1. bare Ru(0001), surface Ru atom (bonded to 9 Ru, and to 2 C and Ni of the adsorbate; 0.1 Å above the adsorbate-free surface's top heavy atom) beside intact adsorbed NiCp2, coverage 0.99 per nm²: r2SCAN ΔSCF on r2SCAN+rVV10 geometries (remark: its lab check passed, but had no case like this; partly dissociated, with a bond stretched by over 18%) core-level Ru 3d5/2 binding energy (from the Fermi level, calibrated to one measured line) 279.78 eV, core-level Ru 3d5/2 binding-energy shift (relative to the substrate's own line) -0.22 eV, initial-state part of the Ru 3d5/2 shift (relative to the substrate's own line) -0.19 eV, final-state (screening) part of the Ru 3d5/2 shift (relative to the substrate's own line) -0.03 eV